First-principles data

When the reaction O-[C5H13O2Si]* + Hf(NEtMe)4 → O-Hf(NEtMe)3* + [C5H13O2Si]NEtMe (Hf(NEtMe)4 = tetrakis(ethylmethylamido)hafnium) at a full inhibitor layer of trimethoxy(propyl)silane (bound by Si(nPr)(OMe)3 + H* → SiC5H13O2* + CH4O; 2.8 per nm²), less one molecule per cell, on a-SiO2 with a surface OH coverage of 4.1 per nm² (1.45 nm² periodic slab model) is calculated with ωB97M-V//r2SCAN+rVV10 (remark: not checked against measurements; one patch of a glass that a learned potential made; the slab has a lower form), the transition-state energy relative to the separated reactants is 0.74 eV, the adsorbed-product state energy with respect to the isolated reactants is 0.17 eV and the reaction energy between isolated reactants and isolated products is -0.53 eV.

When the reaction MoO2Cl2 → MoO2Cl* + Cl* at a full inhibitor layer of acetylacetone (enol) (bound by Hacac → C5H7O2* + ½ H2; 2.5 per nm²) on pristine Ru(0001) (1.57 nm² periodic slab model) is calculated with r2SCAN+rVV10 (remark: not checked against measurements; the top may be a constrained point on the way into the layer), the transition-state energy relative to the separated reactants is -0.55 eV.

When the reaction N-H* + HfCp(NMe2)3 → N-Hf(C5H5)(NMe2)2* + HNMe2 (HfCp(NMe2)3 = (cyclopentadienyl)tris(dimethylamido)hafnium) at a full inhibitor layer of pivalic acid (bound by tBuCOOH + NH2* → C5H9O2* + NH3; 3.4 per nm²) on a-Si3N4 with an areal density of 4.3 per nm² for NH2 and 4.3 per nm² for NH (1.16 nm² periodic slab model) is calculated with optB88-vdW//r2SCAN+rVV10 (remark: not checked against measurements; from a constrained structure, not a true saddle; its edge-sharing tetrahedra may be unusually reactive; one patch of a glass that a learned potential made; the slab has a lower form), the transition-state energy relative to the separated reactants is 9.59 eV, the surface reaction barrier starting from the adsorbed state is 10.58 eV and the shift of the transition-state energy by the inhibitor, inhibited less uninhibited surface, each at its best site is 10.20 eV.